DFT results

Compound & System & Method & Remark & Result \\
\hline
vacuum-separated ZrO$_2$ (101) slab containing 4 cation planes and constructed from the non-centrosymmetric orthorhombic structure (space group Pca2_1) & polar axis c, bare & r2SCAN+rVV10 & not checked against measurements; includes the effect of the field from its faces' net charge & slab energy in excess of the bulk crystal divided by the total area of both surfaces 1.969 J/m2; energy with respect to the bulk monoclinic (P21/c) phase 1174.0 meV per cation \\
vacuum-separated HfO$_2$ (001) slab containing 6 cation planes and constructed from the non-centrosymmetric orthorhombic structure (space group Pca2_1) & polar axis c, with 2 HF taken up on each face per 26 Å² cell, faces named by its polarization as cut & PBEsol on r2SCAN+rVV10 geometries & not checked against measurements; the film left that phase as it relaxed, and what it became depends on the search & surface excess energy per unit area relative to the parent crystal and gaseous HF at 0 K, averaged over both sides -0.990 J/m2; energy with respect to the bulk monoclinic (P21/c) phase and isolated HF at 0 K -209.8 meV per cation \\
T-phase (P42/nmc) Hf$_{0.5}$Zr$_{0.5}$O$_2$ (001) film with 6 layers of metal ions and vacuum on both sides & indexed on a 3.6 × 3.6 × 5.2 Å cell, Hf and Zr in alternate planes, with 1 NH3 taken up on each face per 26 Å² cell & HSE06 on r2SCAN+rVV10 geometries & not checked against measurements; the film left that phase as it relaxed, and what it became depends on the search & surface excess energy per unit area relative to the parent crystal and gaseous NH$_3$ at 0 K, averaged over both sides 0.400 J/m2; energy with respect to the bulk monoclinic (P21/c) phase and isolated NH$_3$ at 0 K 231.1 meV per cation; adsorption energy per NH$_3$ relative to the bare film (negative if favorable) -1.437 eV \\